Calculated properties

PET-OMAD-S (machine-learned potential) run on WC-type NbN (P-6m2), at 2.5 GPa finished: softest optical mode frequency at q = 0 (negative if unstable) = 513.6 cm^-1
PET-OMat-S (machine-learned potential) run on PbCdSSe (Pmm2) finished: softest optical mode frequency at q = 0 (negative if unstable) = 39.28 cm^-1
LDA run on BN, 2D sheet, +1.2% uniaxial strain along the shortest lattice vector finished: softest optical mode frequency at q = 0 (negative if unstable) = 821.6 cm^-1
rev-vdW-DF2 run on platinum sulfide PtS2 (P-3m1) finished: softest optical mode frequency at q = 0 (negative if unstable) = 292.6 cm^-1
MACE-MPA-0+D3(BJ) (machine-learned potential) run on ordered In0.6Al0.4As (Cm) finished: softest optical mode frequency at q = 0 (negative if unstable) = 49.28 cm^-1
SCAN run on ordered AlAs0.75P0.25 (P-43m) finished: softest optical mode frequency at q = 0 (negative if unstable) = 106.1 cm^-1
LDA run on HgSiN2 (P-6m2) finished: softest optical mode frequency at q = 0 (negative if unstable) = -211.1 cm^-1
MACE-MPA-0 (machine-learned potential) run on intermetallic MnFePd3Ni3 (P4mm) finished: softest optical mode frequency at q = 0 (negative if unstable) = 107.9 cm^-1
PBEsol run on bismuth chloride BiCl3 (Pm-3m) finished: softest optical mode frequency at q = 0 (negative if unstable) = -27.40 cm^-1, birefringence n∥ − n⊥ relative to the optic axis = 0.000
SevenNet-0 (machine-learned potential) run on Cs2LiSbI6 (Fm-3m), (001) in-plane biaxial strain of +1.5% finished: softest optical mode frequency at q = 0 (negative if unstable) = -65.41 cm^-1
PET-OMat-S (machine-learned potential) run on Y2Ru2GeSi (Pmn2_1) finished: softest optical mode frequency at q = 0 (negative if unstable) = 105.3 cm^-1
optB88-vdW run on ordered W0.5Mo0.5S2 (P-6m2), (0001) in-plane biaxial strain of +0.75% finished: softest optical mode frequency at q = 0 (negative if unstable) = 30.17 cm^-1
BLYP run on calcium zinc oxide CaZnO2 (P3m1) finished: softest optical mode frequency at q = 0 (negative if unstable) = 104.9 cm^-1
PBEsol run on AgAl (P-6m2), +1.6% biaxial strain in the (0001) plane finished: softest optical mode frequency at q = 0 (negative if unstable) = 137.9 cm^-1
LDA run on Cd2HgS3 (P3m1) finished: softest optical mode frequency at q = 0 (negative if unstable) = 26.41 cm^-1
MACE-MPA-0 (machine-learned potential) run on intermetallic Sc2AgSn (F-43m), constrained to the Li2AgSn lattice finished: softest optical mode frequency at q = 0 (negative if unstable) = 140.3 cm^-1